First-principles data

Calculations on Y at an Ta site in a-Ir45Ta55 (mean over sites) with r2SCAN meta-GGA (remark: a learned potential made the glass) yield a Bader charge on the Y atom of 1.38 e, an atomic volume of Y from Bader analysis of 13.0 Å^3, a magnetic moment on Y of 0 μB and a shortest Y–X distance (X = any atom) of 2.70 Å.
With r2SCAN meta-GGA, we obtain for interstitially incorporated Y in amorphous HfO2 (charge +3, mean over cells' lowest sites) (remark: a learned potential made the glass) a Bader charge on the Y atom of 2.27 e and a net spin magnetization of 0.0 μB.
Calculations on interstitially incorporated Y in amorphous In2O3 (charge +3, mean over cells) with r2SCAN meta-GGA (remark: a learned potential made the glass) yield an Y Bader charge, initial configuration of migration of 2.25 e, a total magnetization at the starting point of the migration path of 0.0 μB, a NN distance of Y (initial state, IS, of the migration path) of 2.23 Å and an E_strain(IS) of the amorphous host, migration of 6.05 eV.
With r2SCAN meta-GGA, we obtain for interstitially incorporated Y in amorphous Ru37Ta37N26 (relaxed from the largest voids, mean over sites) (remark: a learned potential made the glass) an electrons lost by Y at the lowest-barrier hop's transition state (Bader analysis) of 1.71 e, a Bader volume of Y at the transition state of the easiest hop of 12.9 Å^3, an atomic magnetic moment of Y at the saddle of the minimum-barrier hop of 0 μB and a nearest-neighbor distance of Y at the saddle point of the lowest-barrier hop of 2.20 Å.
With r2SCAN meta-GGA, we obtain for yttrium diffusion by exchange with a vacancy in Cu [Fm-3m, #225] (on Cu's site, paired with a vacancy of Cu) a net Bader charge of the Y atom in the transition state of 1.57 e, a local magnetic moment on Y in the transition state of 0 μB, a relaxation volume at the saddle point of 13.7 Å^3 and a closest Y-Cu contact in the saddle-point configuration of 2.62 Å.
Calculations on Y on Hf's site next to interstitial H in HfZrO4 [Pc] (polar orthorhombic phase, Hf and Zr in alternate (001) planes, charge -2, atom: Y with 7 O at 2.23 to 2.43 Å and 1 H at 2.38 Å, part of the defect) with r2SCAN meta-GGA yield a ground-state q_Bader(Y) of 2.23 e.
Calculations on one Y atom on free-standing monolayer 1H-MoSe2 with O in place of one Se of the upper face (where it lands from above) with r2SCAN+rVV10 yield a Bader charge on the Y atom of 1.67 e, an atomic moment of yttrium by Hirshfeld analysis of 0.49 μB, a net spin magnetization of 3 μB, a shortest yttrium–oxygen distance of 2.03 Å, a shortest yttrium–selenium distance of 2.81 Å and a shortest yttrium–molybdenum distance of 3.19 Å.
Calculations on carbon incorporated on the oxygen sublattice adjacent to yttrium incorporated on the hafnium sublattice in m-HfO2 (charge +3, on the O site with 3 Hf at 2.04 to 2.14 Å, atom: Y with 6 O at 2.15 to 2.35 Å and 1 C at 2.70 Å, part of the defect) with r2SCAN meta-GGA yield a ground-state q_Bader(Y) of 2.22 e.
Calculations on yttrium diffusion by exchange with a vacancy in Ti3SiC2 [P6_3/mmc, #194] (on Si's site, paired with a vacancy of Si) with r2SCAN meta-GGA yield a net Bader charge of the Y atom in the transition state of 0.70 e, a local magnetic moment on Y in the transition state of 0 μB, a relaxation volume at the saddle point of 12.0 Å^3, a closest Y-Ti contact in the saddle-point configuration of 2.54 Å, a closest Y-Si contact in the saddle-point configuration of 2.72 Å and a closest Y-C contact in the saddle-point configuration of 3.24 Å.